| crystal | symmetry | system | theory | E$_{strain}$ [meV/atom] | average in-plane stress (tensile positive) [GPa] |
|---|---|---|---|---|---|
| Na3InP2 | Ibam | -2% biaxial strain in the (001) plane | WC | 2.179 | -0.710 |
| ordered Mg$_{0.4}$Cd$_{0.2}$Zn$_{0.4}$S | I$\bar{4}$m2, tetragonal | +3% biaxial strain in the (001) plane, other dimensions held | DFT-PBEsol | 15.90 | 3.704 |